We ran r²SCAN on G-La2Si2O7 (10-1) (P2_1/c, monoclinic) and found that its ionization potential is 5.16 eV.
We ran r²SCAN on ZnB4S7 (C2, monoclinic) and found that its volume per atom is 14.9 Å^3/atom.
When ordered PdSe0.5S1.5 (P2_1, monoclinic) is calculated with Meep, on r²SCAN with the gap of HSE06, the wire grid polarizer contrast ratio at 248 nm is 22.7 dB and the pass-axis transmittance of the wire grid at 248 nm is 44 %.
When ZrH3 (R3m) is calculated with r²SCAN, the volume per atom is 8.0 Å^3/atom.